Computed values

| Crystal | Symmetry | System | Functional | Remark | Result |
|---|---|---|---|---|---|
| Sr₂Ga₃Ge | Pmm2, No. 25 | - | DFT-PBEsol | without LO-TO splitting | highest zone-center phonon 262 cm-1 |
| KGeO₆I | P312, No. 149 | - | DFT-PBEsol | - | elastic constant C33 51.28 GPa; elastic constant C44 15.45 GPa; Poisson's ratio (Hill average) 0.279; longitudinal speed of sound in a polycrystal 4.883 km/s; transverse speed of sound in a polycrystal 2.703 km/s; elastic Debye temperature 365.2 K |
| Fe₂CoPd₃ | P2/m, No. 10 | - | r²SCAN+rVV10 | - | magnetic moment 1.59 μB/atom |
| Ti3InB4 | Pmmm | on the lattice of Sc3InB4 | vdW-DF-cx | - | density of states within about 0.2 eV of the Fermi level 0.445 states/eV per atom |